Computed values

With mBEEF, we obtain for ordered Hg0.2Zn0.8Se0.4Te0.6 (space group R3m) (remark: doubtful: it includes the strain energy of another functional's geometry) an E_f of -0.5 eV/atom. Calculations on Ca2WSeO8 (space group I-4) with DFT (LDA) yield an E_f of -2.5 eV/atom. With PET-OMat-S (machine-learned potential), we obtain for PdNiIn2 (space group Fm-3m) an E_f of -0.3 eV/atom. With RPA@r²SCAN, we obtain for AgKH2 (space group R3m) an E_f of 0.3 eV/atom.